Calculated properties

crystal, space group, system, method, remark, result
Hf₀.₅Zr₀.₅O₂ in the tetragonal P42/nmc phase with 6.25% gadolinium and 6.25% tantalum substitution on the cation sublattice, -, "fully relaxed Hf₁₄Zr₁₄Gd₂Ta₂O₆₄ supercell, one special quasi-random structure", r2SCAN+rVV10, this method missed its lab check; linear only in small fields, mean static permittivity (at fixed strain) 52.6; lowest principal static permittivity (at fixed strain) 20.2; middle principal static permittivity (at fixed strain) 63.8; highest principal static permittivity (at fixed strain) 73.8
SiBr2I adsorbed on Si-terminated TaSi2(10-12), -, -, rev-vdW-DF2, "some starts fell apart, so it may be short-lived", shortest bond from adsorbate Si to surface Ta 2.57 Å; shortest bond from adsorbate I to surface Si 3.08 Å; shortest bond from adsorbate I to surface Ta 3.10 Å; longest Br-Si bond length within the adsorbate 2.29 Å; Si-I bond length within the adsorbate 2.72 Å
Al₂O₃ on the In-terminated (001) face of InP, -, Al atom (bonded to 5 O at 1.86 to 1.96 Å; 4.5 Å into the amorphous Al2O3 from the interface) in a stack, HSE06 ΔSCF, atoms' shifts narrowly missed their lab check; one small model of the interface; the frozen core made Al's shifts 12% off in test molecules, core-level Al 2p binding-energy shift (relative to the mean line inside the amorphous Al2O3) 0.38 eV
gas-phase dissociative electron attachment e⁻ + GeMe3I → GeMe3⁻ + I, -, -, CCSD(T)//ωB97X-D3(BJ), not checked against measurements, thermochemical threshold energy at 0 K 1.90 eV
InGaZnO₄, #10, "H at an interstitial site neighboring a N-on-O substitution, Ga and Zn ordered in rows, charge 0, Cs symmetry, local vibrational mode: the 3rd highest of 3, a bend or wag of H across its bond to N", DFT (r2SCAN), -, harmonic wavenumber 931 cm-1; harmonic wavenumber (¹⁵N in place of ¹⁴N at the defect's N) 931 cm-1
MgO, Fm-3m, "C on O's site, charge -2", hybrid DFT (HSE06), -, on-site force constant of C (in any direction) 23.1 eV/Å²
(101)-oriented alpha-cristobalite SiO₂ with 4.9 Q3 Si-OH surface sites per nm², -, "band of the symmetric Si-N stretch of N bonded to two C and Si (one mode per cell) at the reacting site after the step O-H* + SiMe2(NMe2)2 → O-SiMe(NMe2)2* + CH4, computational cell 1.6 nm² in area", r2SCAN+rVV10, "the product may have lower forms; less sure, as it couples to atoms that were held", share of the named motion in the band 29 %
reaction Ti(CH3)Cl3(g) + 2 [AlI3]2(g) + 13/2 H2(g) → TiAl(s) + 3 AlCl(g) + CH4(g) + 12 HI(g), -, -, RPBE//rev-vdW-DF2, "this method missed its lab check, putting depositions too far uphill", electronic reaction energy 15.01 eV; reaction free energy with each gas at 1 bar (200 °C) 9.94 eV; reaction free energy with each gas at 1 bar (300 °C) 8.98 eV; reaction free energy with each gas at 1 bar (400 °C) 8.04 eV